Simulation summary

Q: What does r2SCAN give for wurtzite-derived Mg2SbN3 [#36]?
A: The mass density is 4.35 g/cm^3, the energy above the convex hull of competing phases is -14 meV per atom and the E_coh is 3.92 eV per atom.